Simulation summary

According to CCSD(T)//ωB97X-D3(BJ), the gas-phase dissociative electron attachment e⁻ + NiCl2(NCMe) → NiCl(NCMe) + Cl⁻ (NCMe: acetonitrile) (remark: not checked against measurements) has a thermochemical threshold energy at 0 K of -0.64 eV.

According to PBE0-D3(BJ)//ωB97X-D3(BJ), the gas-phase ion-pair formation e⁻ + GeCl(NMe2)2 → GeCl(NMe2)⁻ + NMe2⁺ (rearranged) + e⁻ (remark: not checked against measurements) has a thermochemical threshold energy at 0 K of 6.23 eV.